[harmonic transition-state theory on rev-vdW-DF2] transfer of one hydrogen atom from HCOOH* to the surface, leaving HCOO*, on Mo(321) initially covered with 2.4 Cp rings/nm², 1.67 nm² cell (remark: this method missed its lab check on clean surfaces' barriers; the layer has a lower arrangement that the search missed; any barrier to entering the layer is left out): log₁₀ of the reaction probability per gas-surface collision at 300 °C, without blocking by the layer = 0.0
[r2SCAN+rVV10] bare hexagonal La2O3(0001) surface, N atom (bonded to 2 C and Hf, and to La of the surface; one of 3 alike) of intact adsorbed Hf(NMe2)4, coverage 0.83 per nm²: minimum bond distance r_min(N–C) = 1.45 Å, longest N–C bond length = 1.46 Å, nitrogen–hafnium bond length = 2.13 Å, N–La bond length to the surface = 2.78 Å, height above the topmost non-hydrogen atom of the adsorbate-free surface = 2.2 Å
[ωB97M-V//ωB97X-D3(BJ)] gas-phase ligand exchange Co(acac)2 + Si2H6 → CoH(acac) + CH3C(O)CHC(CH3)OSiH2SiH3, acac: acetylacetonate (remark: not checked against measurements; the saddle lies below the separated products): 298 K activation enthalpy along the spin-quartet route from the free reactants = 73.9 kJ mol⁻¹
[r2SCAN+rVV10] HNEt2 adsorbed on bare monoclinic HfO2(-111), coverage 0.76 per nm², intact: adsorption-induced deformation energy of the surface = 0.23 eV, adsorbate distortion energy = 0.17 eV, interaction term of the adsorption energy, with adsorbate and surface in their deformed geometries = -2.07 eV, Ec^nl contribution to E_ads = -0.46 eV